First-principles data

r2SCAN+rVV10 run on Ge(111):H, one H on each top Ge atom, after substituting Cl for 2.4 H per nm², 1.25 nm² surface cell (remark: from a provisional projection) finished: mean ICOHP of the intact Ge–Ge back bonds before modification, for surface Ge bonded to 1 Cl of the added atoms = -5.29 eV, bond-averaged ICOHP for intact back bonds from surface Ge with 1 added Cl to neighboring Ge, after modification = -5.28 eV